Formula  Space group  Theory  Remark  Volume [Å³ per atom]
NaCu<sub>3</sub>S<sub>2</sub>  R-3m, no. 166  DFT-r2SCAN  -  16.3
PdAgZnGa  F-43m  r²SCAN+SOC  -  15.0
MnFe2In3  P4/mmm  DFT-r2SCAN  not the ground state; doubtful: it relaxed to a cell whose proportions differ from the given one's by over 8%  17.3
CaLaCo4Ge4  P4/mmm  DFT-HSE06  -  16.3